{"formula": "Hf2Ni", "sg": "I4/mcm", "xc": "PBEsol with spin–orbit coupling", "superconducting gap parameter Δ [meV]": 0.051, "superconducting London penetration depth [nm]": 150, "ξ [nm]": 460, "electronic specific heat coefficient γ including electron-phonon enhancement [mJ/(K² mol of formula units)]": 6.8, "density of states at the Fermi level for both spins [per eV per atom]": 0.67, "plasma energy ħω_p [eV]": 1.6}